Computed values

Formula, Symmetry, System, Functional, Remark, Result
GeSi₂N₄, #6, "neutral N-site vacancy (V_{N}) (site 1 of 8), 28-atom cell", HSE03, "doubtful: the moment doesn't fit the electron count, so bands are partly filled on this k-mesh", calculated widest gap near the Fermi level 1.581 eV; calculated gap between filled and empty levels 0.000 eV; net spin moment of the cell 0.750 μB; largest spin moment on one atom 0.123 μB
HgZn₂SeTe₂, #8, "Al on the Hg site (Al_{Hg}), under +4.5% of biaxial strain in the (10-10) plane (on the ordered crystal's own axes), 1 in 4", PET-OMat-S (machine-learned potential), -, substitution energy -0.65 eV
antifluorite K₂S, -, -, HSE06@PBE, -, calculated smallest direct gap 3.842 eV
TiSi, #65, "Ge on the Si site (Ge_{Si}), 25% Ge", PBE, -, density of states within about 0.4 eV of the Fermi level 0.643 states/eV per atom